DFT results

Within LAK, ordered KCl0.75Br0.25 (space group Pmmm, No. 47) ((010) biaxial strain, ε = +1.2%) is found to have an electron band mass of 0.38 m₀.
Within GGA-PBEsol, KSrIn3P4 (space group P-43m, No. 215) is found to have an electron band mass of 0.07 m₀.
InGa5Al2P8 (space group Cm, No. 8) was studied in PBE+D4, where its electron band mass equals 0.14 m₀.
Within r²SCAN, palmierite-type Sr3V2O8 (uniaxial strain ∥ [0001]: -1.2%) is found to have an electron band mass of 2.19 m₀.